DFT results

With PBEsol, we obtain for PtInSn (I-4m2) a density of states within about 0.4 eV of the Fermi energy of 0.325 states/eV per atom and a total energy with respect to the Pmmn-ordered phase of -9.234 meV per atom. With PBEsol, we obtain for SnMo₂TiTe₈ (C2/m) a density of states within about 0.4 eV of the Fermi energy of 0.570 states/eV per atom. Calculations on Ba2Ni5Ge4 (C2/m) (-0.8% biaxial strain in the (010) plane) with r2SCAN yield a density of states within about 0.4 eV of the Fermi energy of 0.556 states/eV per atom, an E_strained − E_unstrained of 1.277 meV per atom and a mean in-plane stress σ_∥ (positive = tensile) of -1.304 GPa. With PBE, we obtain for hexagonal copper monoselenide a density of states within about 0.4 eV of the Fermi energy of 0.360 states/eV per atom.